W₂RuNi intermetallic, (100) surface slab, thickness ≈ 8 Å, indexed as {110} in the underlying tetragonal cell, Ir substituted for the outermost Ni; HSE06; theoretical band gap: 0.00 eV